Simulation summary

Formula & Space group & Theory & Result \\
\hline
KMgBe3N3 & P-31m & r2SCAN+rVV10 & calculated smallest direct band-gap energy Eg,dir 1.37 eV \\
triclinic P6S19 & P1, no. 1 & r2SCAN+D4 & density 1.98 g/cm^3; signed distance to the hull of all other phases (positive above) 156 meV/atom \\